First-principles data

1. a-InGaZnO4 (cooling rate 270 K/ps), O atom (bonded to 2 In and 1 Ga; 2.65 Å from the defect) at interstitial H (charge -1; as a hydroxyl; nearest metals Zn at 2.4 Å, Ga at 2.4 Å, Ga at 2.5 Å, In at 2.7 Å and Zn at 2.7 Å): DFT (r2SCAN) (remark: such values missed their lab check; a learned potential made the glass; the structure isn't a minimum in HSE06; it may ionize in a larger cell; metals trap two of the electrons, and in HSE06 such forms are almost never as stable as charge +1) ¹⁷O C_Q 3.90 MHz, asymmetry parameter η of the electric field gradient tensor 0.35